Computed values

compound & symmetry & case & experiment & functional & remark & result \\
\hline
SnSi$_{3}$CGe$_{3}$(010) slab & Cm, monoclinic & slab thickness = 7.7 Å & - & PBE & - & work function 4.82 eV \\
NaSi2N3 & Cmc21 & (110) surface, 14.3 Å film & - & PBE & - & electron affinity 1.19 eV \\
ZrTa$_{2}$C$_{3}$ & Pmmm, orthorhombic & neutral C vacancy (site 4 of 4), 24-atom supercell, elemental reference states & - & PET-OMAD-S (machine-learned potential) & - & formation energy 0.71 eV \\
Nb$_{2}$CN(100) slab & Imm2, orthorhombic & slab thickness = 6.0 Å & - & SevenNet-0 (machine-learned potential) & - & surface energy 1.98 J/m² \\
Ga$_{5}$P$_{2}$As$_{3}$(11-20) slab & R3m, rhombohedral & slab thickness = 3.9 Å & - & r²SCAN & - & ionization potential 5.61 eV \\
TaWS$_{4}$ & Pmma, orthorhombic & sheet, layer number N = 1 & - & PBE+D3(BJ) & - & formation energy -0.95 eV per atom \\
MgCdZnO$_{3}$ & P3m1, trigonal & N substituting for O (next to 3 Cd and 1 Mg), 1 out of 18 & - & PBEsol & - & net spin moment of the cell 1.04 μB; largest spin moment on one atom 0.511 μB \\
MgZn3S2Se2 & P3m1 & (11-20) surface, 10.0 Å film & - & PBE & - & mean distance to the nearest neighbour 2.383 Å; distance between the film's outermost nuclei 8.817 Å; shortest distance between two atoms 2.264 Å \\
WMoS$_{3}$Se & Pm, monoclinic & sheet, layer number N = 1 & - & LDA & doubtful & electron affinity 4.21 eV \\
rutile GeO$_{2}$(001) slab & P4$_{2}$/mnm, tetragonal & slab thickness = 7.3 Å & - & PBE+D3(BJ) & - & electron affinity 6.61 eV \\
InGaNSb(11-20) slab & R3m, rhombohedral & slab thickness = 3.9 Å & - & PBEsol & - & electron affinity 3.65 eV \\
TaNbCN & P3m1, trigonal & O substituting for N, biaxial ε$_{∥}$ = -0.5% on (0001), 25% O & - & PBE & - & density of states within about 0.4 eV of the Fermi level 0.367 states/eV per atom \\
zircon-type ZrSiO$_{4}$ & - & - & density = 4.56 g/cm³ (tetragonal, 293 K), a = 6.604, c = 6.006 Å (zircon, natural, annealed 1 h at 1100 C in borate flux, X-ray powder diffraction) & PBEsol & - & density 4.651 g/cm³; mean distance to the nearest neighbour 1.714 Å; lattice constant a 6.617 Å; lattice constant c 5.978 Å; mean distance from Zr to its 8 nearest neighbours 2.196 Å \\
Ga$_{3}$Sn & - & (010) film, film thickness ~8 Å, plane indexed on the ordered lattice, Pb replacing the outermost Sn atoms & - & PBEsol & - & theoretical band gap 0.00 eV \\
K$_{2}$NaAlH$_{6}$ & Fm-3m, cubic & - & - & LDA & - & volume 11.6 Å³ per atom \\
Hf$_{2}$ZrS$_{4}$Se$_{2}$ & C2/m, monoclinic & - & - & r²SCAN & - & hole mass (harmonic mean over directions) 0.715 m_e \\